Computed values

r2SCAN run on amorphous In-Zn mixed oxide with a molar In-to-Zn ratio of 2:1, O atom (bonded to 2 In and 1 Zn; 2.68 Å from the defect) at an O vacancy holding one H (charge +1; as H on metal; the missing O was bonded to 3 In and 1 Zn; nearest metals Zn at 2.2 Å, In at 2.2 Å, In at 2.3 Å, In at 2.3 Å and Zn at 3.4 Å) (remark: not checked against measurements; a learned potential made the glass; without the cell's charged background, about 0.2 eV higher per unit of positive charge; with the core hole its sign may differ) finished: initial-state O 1s core-level binding energy shift relative to the O average in the defect-free film = -0.40 eV, initial-state ΔBE(O 1s) vs. the same atom without the defect = -0.05 eV
r2SCAN run on amorphous In-Ga mixed oxide with a molar In-to-Ga ratio of 1:1, O atom (bonded to 3 In; 2.45 Å from the defect) at an O vacancy (charge 0; the missing O was bonded to 3 In and 1 Ga; nearest metals Ga at 1.7 Å, In at 2.0 Å, In at 2.5 Å, In at 2.7 Å and In at 3.2 Å) (remark: such values missed their lab check; a learned potential made the glass; it may ionize in a larger cell) finished: oxygen-17 quadrupolar coupling C_Q = 4.80 MHz, asymmetry parameter η of the electric field gradient tensor = 0.55
CCSD(T)//ωB97X-D3(BJ) run on reaction IrFCl3(g) → IrCl3(g) + F(g) (remark: not checked against measurements) finished: 0 K bond dissociation energy = 3.10 eV
PBEsol on HSE06 geometries run on monoclinic InGaZnO4 (indium gallium zinc oxide) in P2/m, monoclinic, oxygen-magnesium pair (O(i)–Mg(Zn)), Ga and Zn ordered in rows, charge +1, spin 1/2, about Cs symmetry, nucleus: In with 6 O at 2.08 to 2.24 Å, 2.23 Å from the atom with the most spin, mean of 2 alike (remark: the isotropic part lacks core polarization) finished: ¹¹⁵In isotropic hyperfine constant = -33.8 MHz, axial hyperfine parameter b for indium-115 (with A∥ = a + 2b) = -0.79 MHz
binary-encounter-Bethe (BEB) theory on Hartree-Fock orbitals with an ωB97M-V threshold run on gaseous BHMeCl, name: chloro(methyl)borane (remark: not checked against measurements) finished: maximum total electron ionization cross section σ_max = 8.17 Å², peak position of the electron-impact ionization cross section = 72 eV
r2SCAN run on amorphous phase of In-Ga-Zn-O with 1:3:2 cation stoichiometry, O atom (bonded to 2 In, 1 Ga and 1 Zn; 3.92 Å from the defect) at an O vacancy (charge 0; the missing O was bonded to 1 In and 2 Ga; nearest metals Ga at 1.5 Å, Ga at 1.6 Å, In at 2.7 Å, Zn at 3.3 Å and In at 3.5 Å) (remark: not checked against measurements; a learned potential made the glass; with the core hole its sign may differ) finished: initial-state O 1s core-level binding energy shift relative to the O average in the defect-free film = 0.48 eV, initial-state ΔBE(O 1s) vs. the same atom without the defect = 0.01 eV
PBEsol run on single Ru adatom on Ta(110) with 0.25 ML Cr substituted into the top layer (remark: the added element's arrangement is assumed) finished: minimum adatom–Cr distance in the ground-state adsorption geometry = 2.21 Å, height above the topmost atom of the clean surface at the most stable adsorption site = 1.52 Å, QTAIM (Bader) charge at the minimum-energy site = -0.85 e, adatom local spin magnetic moment, magnitude, by Hirshfeld analysis at the energetically most favorable site = 0.00 μB
RPA@PBEsol//r²SCAN+rVV10 run on previously adsorbate-free (10-10) face of AlN loaded with 1.1 HF per square nanometer, reaction HF(g) → HF(surface, split or whole), 0.93 nm² surface cell (remark: not checked against measurements) finished: integral reaction energy at this coverage, averaged from zero coverage = -3.50 eV
harmonic transition-state theory on RPBE//rev-vdW-DF2 run on reaction Al(Me-amd)(CH3)2* → Al(Me-amd)(CH3)* + CH3* on Ru(10-11), Me-amd: N,N'-dimethylacetamidinate (remark: the saddle is mainly another motion than the bond's breaking) finished: 200 °C forward rate constant, log10(k/s⁻¹) = 11.2, 300 °C forward rate constant, log10(k/s⁻¹) = 11.4, 400 °C forward rate constant, log10(k/s⁻¹) = 11.6, log10 of the reverse rate coefficient in s⁻¹ per surface site at 300 °C, for unit coverages of the reacting species = 1.8, log10 of the reactive sticking coefficient at 300 °C = -7.4
r²SCAN+rVV10 run on perovskite-phase SrTiO3 with Mg occupying 1 of the Sr sites in 8 formula units, stress-free, space group Amm2, pseudocubic axes a ≤ b ≤ c (remark: not checked against measurements; omits the quantum motion that keeps real SrTiO3 non-polar; includes local shifts around the defects) finished: average polar displacement of Ti along a = 0.000 Å, average Ti polar off-centering along b = 0.114 Å, mean Ti polar displacement along the c axis = 0.114 Å
r²SCAN+rVV10 run on MoO2Cl2 adsorbed on chlorinated monoclinic HfO2(-111), with 2.3 terminal Cl and 6.9 bridging Cl per nm², coverage 0.76 per nm², intact finished: deformation energy of the surface = 0.02 eV, adsorbate strain energy (distortion/interaction analysis) = 0.04 eV, E_int between the deformed adsorbate and surface = -0.54 eV, E_ads,nl (nonlocal dispersion part of the adsorption energy) = -0.30 eV, adsorption-induced change in zero-point energy = 0.01 eV, maximum adsorbate vibrational wavenumber (harmonic approximation) = 1031 cm-1
PBEsol on HSE06 geometries run on α-quartz SiO2 in P3221, As on Si's site next to As on Si's site, charge +1, spin 1/2, about C1 symmetry, nucleus: As with 4 O at 1.68 Å, part of the defect, 3.15 Å from the atom with the most spin (remark: this charge is never the stable one; the isotropic part lacks core polarization; in a test radical the isotropic part was over 25% off the all-electron value) finished: A_iso(⁷⁵As) = 16.1 MHz, b(⁷⁵As) (anisotropic hf term, A∥ = a + 2b) = 4.44 MHz
PBEsol run on Mo3Si in Pm-3n, randomly placed Mo atoms on Si sites, 12.0 per 100 lattice sites, or 48% of the Si sites finished: shortest Si–Si distance = 4.20 Å, shortest Si–Mo distance = 2.70 Å, shortest Mo–Mo distance = 2.42 Å
HSE06+D3(BJ)//r²SCAN+rVV10 run on a 4-atom Ir cluster on β-Si3N4(10-10) with 4.5 NH2 and 4.5 NH per nm², lowest form found, unreacted with the surface (remark: the same calculation in r2SCAN+rVV10 missed its lab check; an atom lies within the surface; may include a change of the surface itself; rests on an intact structure that is metastable against reacting with the surface) finished: binding energy per atom relative to isolated adatoms (positive = bound) = 1.68 eV
r²SCAN+rVV10 run on carbon-doped ZrO2, antipolar orthorhombic phase (Pbca), dopant concentration 3.12% of cation sites, σ = 0, single SQS configuration, Zr31CO64 (remark: not checked against measurements) finished: shortest pseudocubic lattice parameter = 5.042 Å, pseudocubic lattice parameter b_pc, with a_pc ≤ b_pc ≤ c_pc = 5.089 Å, long-axis lattice parameter of the pseudocubic cell = 5.257 Å
r²SCAN+rVV10 run on initially bare anatase TiO2(101), after adsorbing 2.6 HF per nm², 1.16 nm² cell finished: vacuum-referenced valence-band maximum (VBM) of the slab = -7.78 eV, conduction band minimum of the slab relative to vacuum = -5.03 eV
ωB97X-D3(BJ) run on gaseous IrMe(CO)4⁻, doublet, anion of: tetracarbonyl(methyl)iridium finished: Hirshfeld atomic charge of Ir = 0.00 e, net Hirshfeld charge on the Me ligand = -0.23 e, least positive Hirshfeld partial charge among the CO ligands = -0.36 e, highest Hirshfeld charge on any carbonyl ligand = -0.13 e, Hirshfeld spin population ρ_spin(Ir) = 0.17, sum of Hirshfeld atomic spin populations over the methyl ligand = 0.06
ωB97X-D3(BJ) run on gas-phase reaction MoCl5 + Si(OCH3)(OSiH3)3 → Mo(OSi(OSiH3)3)Cl4 + CH3Cl, second reactant: a molecular model of a methoxy group; surface modeled: silica finished: 298 K reaction entropy at 1 bar = -52.1 J/(mol K), change in zero-point energy on reaction = -1.2 kJ mol⁻¹
ωB97M-V without VV10//ωB97X-D3(BJ) run on gaseous SnCl3(NSi2H6), name: trichloro(disilylamido)tin (remark: not checked against measurements) finished: static isotropic electronic polarizability α_iso = 20.2 Å³
RPBE//rev-vdW-DF2 run on MoOF4* + Zn* → MoOF3* + ZnF* step on the (110) surface of Mo (remark: only an estimate, as no saddle converged; further bonds break past the saddle) finished: ΔE‡ from the separately adsorbed reactants = 0.55 eV
HSE06 on r²SCAN geometries run on amorphous phase of In-Ga-Zn-O with 1:4:1 cation stoichiometry, O atom (neighbours Ga at 1.82 Å (which has 4 O), Ga at 1.85 Å (3 O), Zn at 1.89 Å (4 O); 2.93 Å from the defect) at an O vacancy (charge +1; the missing O was bonded to 1 In and 2 Ga; nearest metals Ga at 1.7 Å, Ga at 2.2 Å, In at 2.5 Å, Ga at 3.1 Å and Ga at 3.4 Å) (remark: a learned potential made the glass; this form is never the stable one in HSE06) finished: integrated s spin density within the atom's PAW sphere = 0.006 electrons, p-projected spin density integrated over the atomic PAW sphere = 0.059 electrons
r²SCAN+rVV10//rev-vdW-DF2 run on reaction Ru(chd)* → Ru* + chd* on Al-terminated RuAl(100) precovered with 9.3 Al per nm², 1.07 nm² cell, chd: 1,3-cyclohexadiene (remark: this method puts whole depositions too far uphill) finished: ΔE of reaction with adsorbates at infinite separation = 0.96 eV
ωB97M-V//ωB97X-D3(BJ) run on the gas-phase ion-pair formation e⁻ + Zr(NH2)(NMe2) → Zr(NMe2)⁺ (rearranged) + NH2⁻ + e⁻ (remark: not checked against measurements; a ground state's spin is unsure; spin-contaminated) finished: thermodynamic threshold energy at 0 K = 9.32 eV
r2SCAN run on amorphous In-Zn mixed oxide with a molar In-to-Zn ratio of 1:2, Zn atom (bonded to 4 O; 3.96 Å from the defect) at interstitial H (charge +1; as a hydroxyl; nearest metals Zn at 2.4 Å, Zn at 2.6 Å, Zn at 2.6 Å, In at 2.7 Å and Zn at 2.8 Å) (remark: such values missed their lab check; a learned potential made the glass; the sign means little, as η is near 1) finished: ⁶⁷Zn NMR quadrupolar coupling parameter C_Q = 21.5 MHz, asymmetry parameter η of the electric field gradient tensor = 0.91